crystal, space group, theory, result
Co3Pd, I4/mmm, r2SCAN+SOC, magnetic anisotropy constant K -0.39 MJ/m³; E_MAE -0.039 meV per magnetic atom
hexagonal NbN(10-10)/cubic Y3Al5O12(110), -, r2SCAN+rVV10, interface dipole Δ 1.31 eV
YRh2Sn, P63/mmc, r2SCAN meta-GGA, energy above hull (E_hull) 39 meV per atom
InSnVF6, P1, r2SCAN+SOC, V orbital moment for magnetization along [0.19 −0.03 1] -0.040 μ_B; V orbital moment for magnetization along [1 −0.64 −0.44] -0.038 μ_B